DFT results

Within r²SCAN+rVV10, a surface Ru atom (bonded to 9 Ru, and to O of the adsorbate; level with the adsorbate-free surface's top heavy atom; one of 5 alike) beside reacted MeSO3H (split into CH3O2S (on Ru) and OH (on Ru)) on bare (0001)-oriented ruthenium surface (adsorbate coverage of 0.99 per nm²) (remark: other products may be lower) is found to have a shortest bond length Ru-Ru of 2.58 Å, a longest bond length Ru-Ru of 2.74 Å and a bond length Ru-O (to the adsorbate) of 2.17 Å.